Calculated properties

- oxygen vacancy (V_O) in amorphous indium gallium zinc oxide with In:Ga:Zn = 1:1:2, independent structural model 2 with 162 atoms: DD-PBE0 (remark: a learned potential made the glass; not checked against measurements) long-range migration barrier from the deepest site (charge +2) 1.40 eV